DFT results

formula & symmetry & case & method & remark & result \\
\hline
the reaction Ti(NH2)F4* → Ti(HF)(NH)F3* on N/Ti-terminated TiN(100) & - & - & r²SCAN+rVV10//rev-vdW-DF2 & the same calculation in rev-vdW-DF2 missed its lab check; no saddle, and the path may rise further & energy of the proposed path's top above the adsorbed reactant 1.75 eV \\
B-doped zinc-blende AlN (8.33% of cations replaced) & - & unstressed, disorder represented by a single Al$_{44}$B$_{4}$N$_{48}$ quasirandom cell & r²SCAN & the same calculation in HSE06 missed its lab check & calculated band gap (counting any defect levels) 3.81 eV \\
a free-standing (010) film of 6 cation layers cut from polar orthorhombic (Pca21) Hf0.5Zr0.5O2 & - & polar axis c, Hf and Zr in alternate planes, in-plane lattice relaxed, with areas as cut, bare & r²SCAN+rVV10 & not checked against measurements & lower principal in-plane strain from the bulk's lattice (positive if tensile) -0.70 %; higher principal in-plane strain from the bulk's lattice (positive if tensile) 1.12 %; energy gained by relaxing the in-plane lattice 4.6 meV per cation \\
gas-phase dissociation As(vinyl)2 → As(vinyl) + C2H3 & - & - & B2GP-PLYP-D3(BJ)//ωB97X-D3(BJ) & not checked against measurements & bond dissociation energy at 0 K 3.06 eV \\
Mo(110) (clean surface) & - & reaction pyrrole → C4H4N* + H* (by C-H scission), 1.12 nm² surface unit cell, gas-phase pressure of 10 Pa & transition-state theory on r²SCAN+rVV10 & this method missed its lab check on sticking probabilities; assumes that the H is carried off & log10 of the net rate per site in s⁻¹, ignoring competing reactions (150 °C) 4.3; log10 of the net rate per site in s⁻¹, ignoring competing reactions (250 °C) 4.4; log10 of the net rate per site in s⁻¹, ignoring competing reactions (350 °C) 4.4; log10 of the net rate per site in s⁻¹, ignoring competing reactions (450 °C) 4.4 \\
fluorinated monoclinic HfO2(001), with 7.6 bridging F per nm² & - & O atom (bonded to Mo) of intact adsorbed MoO2Cl2, coverage 0.95 per nm² & r²SCAN ΔSCF on r²SCAN+rVV10 geometries & not checked against measurements; one of several forms of this termination; the surface is metastable, as it has a lower form; partly dissociated, with a bond stretched by over 18% & core-level O 1s binding-energy shift (relative to O bonded to Mo in gaseous MoO2Cl2) -1.02 eV; initial-state part of the O 1s shift (relative to O bonded to Mo in gaseous MoO2Cl2) 0.39 eV; final-state (screening) part of the O 1s shift (relative to O bonded to Mo in gaseous MoO2Cl2) -1.41 eV \\
Ta$_{3}$N$_{5}$ in the amorphous state & - & one H2O molecule, energetically preferred site in one glass model, centered 2.43 Å from the nearest atom of the unperturbed network, closest approach H–N at 1.54 Å & PBE0-D3(BJ) on r²SCAN+rVV10 geometries & not checked against measurements; a learned potential made the glass; for the intact gas, which may also react with the glass & solution energy (from the free gas, negative if bound) -1.45 eV \\
Si(100)-(2×1) slab with one NH$_{2}$ at the same end of every dimer in a row and one H at the opposite end & - & Cl atom (no bond to the surface; accepting 2 H bonds from N) of reacted HCl (split into Cl (with no bond to the surface) and H (on N)), θ = 0.85 nm⁻² & r²SCAN on r²SCAN+rVV10 geometries & other products may be lower & Bader charge of Cl (ground state) -0.75 e; Bader charge of Cl (with the core hole, counting its charge) 0.00 e; adsorbate's gain of Bader electrons with the core hole (which overstates the charge transfer) 0.25 \\
Al substituting for Ru at the coincidence interface of RuAl(110) with Si-terminated 3C-SiC(111) & - & one antisite atom per 1.64 nm², matched at 13:20 surface cells, rotated by 16.1°, SiC strained by 0.8% and -1.3% & r²SCAN & this method missed its lab check; an idealized interface, with no sites tried inside the SiC; the host has moments that may be an artifact & Rice-Wang change in the work of separation per antisite atom (negative if embrittling) (antisite atom on the RuAl fracture surface) -0.70 eV; change in the work of separation per area (antisite atom on the RuAl fracture surface) -0.07 J/m² \\
cleavage of the Si–C bond in Si(OH)$_{3}$-CH$_{2}$SiH$_{3}$ (model cluster for SiC or SiCO) by aqueous HF$_{2}$⁻ & - & 6 additional explicit H₂O, etchant at 1 mol L⁻¹, associative reaction path & LC-ωPBE-D3(BJ)/SMD//B3LYP-D4 & this method missed its lab check; the change with temperature is unreliable & log10 of the Eyring rate per bond in s⁻¹ (80 °C, 1 mol/L of etchant) -12.7 \\
zinc-blende gallium monoarsenide & - & C-for-As substitution (C$_{As}$), charge -1, atom: As with 4 Ga at 2.45 to 2.52 Å, 3.9 Å from the defect & HSE06 ΔSCF on r²SCAN geometries & such values missed their lab check; one k-point can split like atoms by about 0.3 eV & core-level As 3d binding-energy shift (relative to the perfect crystal) -0.30 eV \\
gas-phase reaction Ir(MeCp)(CO)2 + NH3 → Ir(NH2)(CO)2 + MeCpH & - & - & CCSD(T)//PBE0-D3(BJ) & not checked against measurements; the saddle lies below the separated products; the barrier from the reactants' complex may be much higher & activation enthalpy at 298 K (one step, from separated reactants) 117.1 kJ/mol \\
clean InP(110) surface & - & reaction Ga(C2H5)3(g) → Ga(C2H5)2* + C2H5* (dissociative adsorption; Ga(C2H5)2 goes to the P atom and C2H5 to the In atom) at two top atoms that surface each other across a trough (bare In and bare P), in-plane supercell area 1.47 nm² & RPBE//r²SCAN+rVV10 & not checked against measurements & adsorption energy before reaction (negative if bound) 0.01 eV; reaction energy (from the separated reactants to the product) 0.09 eV \\
amorphous In-Zn oxide (In:Zn = 1:2) & - & Zn atom (neighbours O at 1.93, 1.93 and 1.94 Å; H at 1.78 Å; nearest metal Zn at 3.07 Å; 1.78 Å from the defect) at interstitial H (charge 0; as H on metal; nearest metals Zn at 1.8 Å, Zn at 1.8 Å, In at 3.0 Å, In at 3.1 Å and Zn at 3.2 Å) & HSE06 on r²SCAN geometries & a learned potential made the glass; the structure isn't a minimum in HSE06; the isotropic part lacks core polarization; this form is never the stable one in HSE06 & isotropic ⁶⁷Zn hyperfine coupling -39.2 MHz; principal ⁶⁷Zn hyperfine value (smallest in size) -20.4 MHz; principal ⁶⁷Zn hyperfine value (middle in size) -47.0 MHz; principal ⁶⁷Zn hyperfine value (largest in size) -50.3 MHz \\
Ru(0001) (clean surface) & - & inhibitor layer of trichloro(propyl)silane (bound by Si(nPr)Cl3 → SiC3H7Cl* + 2 Cl*), in-plane cell area 1.57 nm² & RPBE//r²SCAN+rVV10 & r2SCAN+rVV10 missed its lab check on layers' densities and losses; the first product reacted further & saturation coverage (until sites run out or further molecules gain over 1.0 eV less than the first) 1.3 molecules per nm² \\
the reaction CF2C(O)O* → CFC(O)O* + F* on Ir(111) & - & - & optB88-vdW//rev-vdW-DF2 & the same calculation in rev-vdW-DF2 missed its lab check & activation barrier from the adsorbed reactant 0.40 eV \\
Cu(111) (clean surface) & - & HfCl4 adsorbed on a full inhibitor layer of (dimethylamino)dimethyl(octyl)silane (bound by SiMe2(nOct)(NMe2) → SiC12H28N* + ½ H2; 1.3 per nm²), less one molecule per cell,, 1.48 nm² surface unit cell, gas-phase pressure of 10 Pa & transition-state theory on r²SCAN+rVV10 & not checked against measurements; with estimated vibrations & log10 of the equilibrium fractional coverage by the intact molecule, ignoring reactions (250 °C) 0.0 \\
Si-C bond-breaking step in wet etching of low-k SiCOH (modeled by the SiF$_{3}$-CH$_{3}$ cluster) by aqueous OH⁻ & - & associative alternative to the lowest reaction path identified, at 1 M etchant with 6 more explicit waters & LC-ωPBE-D3(BJ)/SMD//B3LYP-D4 & this method missed its lab check & Gibbs energy barrier at 25 °C (largest rise from the reactants or any minimum reached first) 139.6 kJ/mol \\
α-SiO$_{2}$(0001) (quartz) with 9.7 geminal Si–OH groups per nm² & - & C atom (in C12H33HfN4; bonded to 3 H and C; C-C 1.51 Å) of reacted Hf(NEtMe)4 (turned into C12H33HfN4 (with H from the slab, on O)), θ = 0.70 nm⁻² & r²SCAN ΔSCF on r²SCAN+rVV10 geometries & its lab check passed, but had no case like this; other products may be lower & core-level C 1s binding energy (from the vacuum level of the adsorbate-free surface, calibrated to one measured line) 290.67 eV \\
amorphous InGaZnO$_{4}$ cooled from the melt at 3 K/ps & - & O atom (bonded to 4 In at 2.16 to 2.40 Å), defect-free, melt-quenched sample 3 & HSE06 on r²SCAN geometries & such values missed their lab check; a learned potential made the glass & quadrupole coupling C_Q of ¹⁷O 1.44 MHz \\
LaNi$_{2}$Sn$_{2}$ & P4/nmm & crystal structure from r2SCAN & GGA-PBEsol & - & mean Fermi velocity 4.64 ×10⁵ m/s \\
Al(CH$_{3}$)Cl$_{2}$* dissociation to Al(CH$_{3}$)Cl* + Cl* on the (110) face of the γ phase of TiAl, Al-terminated & - & - & harmonic transition-state theory on rev-vdW-DF2 & this method missed its lab check on barriers & log10 of the forward rate constant in s⁻¹ (200 °C) 10.7; log10 of the forward rate constant in s⁻¹ (300 °C) 11.1; log10 of the forward rate constant in s⁻¹ (400 °C) 11.4; log10 of the backward rate constant in s⁻¹ (300 °C, per site at unit coverages) 12.2; log10 of the reaction probability per collision from the gas (300 °C) 0.0 \\
amorphous GaZnO_x (Ga/Zn = 5/1) & - & Ga atom (bonded to 4 O; 3.39 Å from the defect) at interstitial H (charge -1; as H on metal; nearest metals Ga at 1.7 Å, Ga at 2.0 Å, Ga at 2.5 Å, Zn at 2.9 Å and Ga at 3.1 Å) & r²SCAN & not checked against measurements; a learned potential made the glass; usually not the lowest form at this charge; without the cell's charged background, about 0.2 eV higher per unit of positive charge; with the core hole its sign may differ & initial-state Ga 1s binding-energy shift (relative to its element's mean in the defect-free film) -0.05 eV; initial-state Ga 1s binding-energy shift (relative to the same atom without the defect) -0.25 eV \\
zincite (zinc monoxide) & - & N-for-O substitution neighboring a Cu-for-Zn substitution (N$_{O}$–Cu$_{Zn}$), charge +2, spin 1, about Cs symmetry, nucleus: Cu with 2 O at 1.85 Å and 1 N at 1.87 Å, part of the defect, 1.87 Å from the atom with the most spin & HSE & - & net spin on the atom (in its Voronoi cell) 0.552 electrons; net s spin on the atom (in its PAW sphere) -0.007 electrons; net p spin on the atom (in its PAW sphere) 0.018 electrons; net d spin on the atom (in its PAW sphere) 0.535 electrons \\